First-principles data

With LDA, we obtain for tetragonal NbRh3Al2 (P4/mmm) (fixed NbRh3Ga2 cell) a density of states within about 0.2 eV of the Fermi energy of 0.351 states/eV per atom. With r²SCAN+SOC, we obtain for monoclinic Sc4GaPS2 (P2/m) a volume per atom of 19 Å^3/atom.